compound  system  theory  remark  initial-state Ga 1s binding-energy shift (relative to its element's mean in the defect-free film) [eV]  initial-state Ga 1s binding-energy shift (relative to the same atom without the defect) [eV]
amorphous In-Ga mixed oxide with a molar In-to-Ga ratio of 1:5  Ga atom (bonded to 5 O; 3.71 Å from the defect) at an O vacancy (charge +2; the missing O was bonded to 1 In and 2 Ga; nearest metals Ga at 2.5 Å, In at 2.7 Å, In at 3.4 Å, Ga at 3.6 Å and Ga at 3.7 Å)  DFT (r2SCAN)  not checked against measurements; a learned potential made the glass; includes a lasting rearrangement of the glass; without the cell's charged background, about 0.2 eV higher per unit of positive charge; with the core hole its sign may differ  0.07  -0.41
amorphous Ga-Zn mixed oxide with a molar Ga-to-Zn ratio of 1:1  Ga atom (bonded to 4 O; 2.57 Å from the defect) at interstitial H (charge -1; as a hydroxyl; nearest metals Ga at 2.4 Å, Ga at 2.6 Å, Zn at 2.7 Å, Ga at 2.8 Å and Ga at 2.8 Å)  DFT (r2SCAN)  not checked against measurements; a learned potential made the glass; metals trap two of the electrons; without the cell's charged background, about 0.2 eV higher per unit of positive charge; with the core hole its sign may differ  -0.22  0.08